Within WC, Al<sub>5</sub>InN<sub>2</sub>As<sub>4</sub> in P3m1, #156 is found to have a volume of 19.2 Å³/atom.
SrAuIn in Pnma (+1.5% biaxial strain in the (001) plane) was studied in GGA-PBEsol, where its calculated band gap equals 0.00 eV.
Within rMS-RPBEl, Sc<sub>3</sub>Pd<sub>2</sub>Ga<sub>4</sub> in P-6, #174 is found to have a density of states within about 0.2 eV of the Fermi level of 0.362 states/eV per atom.
Y<sub>3</sub>O<sub>2</sub> in R-3m, #166 was studied in r²SCAN (remark: doubtful: the average over energy may be far from the value at the Fermi level itself, and can even change the other way), where its density of states within about 0.2 eV of the Fermi level equals 0.717 states/eV per atom.
Ni<sub>5</sub>Al<sub>4</sub>Ge in P4/mmm, #123 was studied in GGA-PBEsol, where its formation energy equals -0.57 eV/atom.
Within GGA-PBEsol, Rb<sub>2</sub>ZnPo<sub>2</sub> in Ibam, #72 is found to have an electron effective mass of 0.14 m_e.
TiPdGe in F-43m was studied in OFR2, where its hole mass (harmonic mean over directions) equals 0.803 m_e.
LiCdSeH in R-3m was studied in PBEsol+D3(BJ), where its hole mass (harmonic mean over directions) equals 0.453 m_e.
Within HSE, Ti2PtNiSi2 in R3m (+2.4% uniaxial strain along [11-20], other dimensions held) is found to have a calculated band gap of 1.27 eV.
Within GGA-PBEsol, AuCuZn<sub>2</sub> in Pmmn, #59 (-2.4% biaxial strain in the (001) plane, other dimensions held) is found to have a density of states within about 0.2 eV of the Fermi level of 0.285 states/eV per atom, an energy relative to the unstrained cell of 15.61 meV/atom and a mean in-plane stress, positive in tension of -7.817 GPa.
Ca<sub>2</sub>Pd<sub>2</sub>InSn<sub>3</sub> in Cm, #8 was studied in PET-OMat-S (machine-learned potential), where its bulk modulus equals 56 GPa.
Within PET-OMAD-S (machine-learned potential), BaCaHg<sub>2</sub>Bi<sub>4</sub> in Imma, #74 is found to have a volume of 29.5 Å³/atom.